Q: What does r2SCAN on HSE06 geometries give for the zinc–zinc complex (ZnSi–ZnSi) in Si (elemental silicon) (charge -1, spin 1/2, about C2h symmetry, nucleus: Si with 1 Zn at 2.33 Å and 3 Si at 2.33 to 2.36 Å, 4.02 Å from the atom with the most spin, mean of 2 alike) (remark: probably depends on the cell's size; rough, as it's sensitive to the k-mesh; the isotropic part lacks core polarization)?
A: The A_iso(²⁹Si) is 6.29 MHz and the anisotropic HF interaction constant b for ²⁹Si (defined by A∥ = a + 2b) is -0.81 MHz.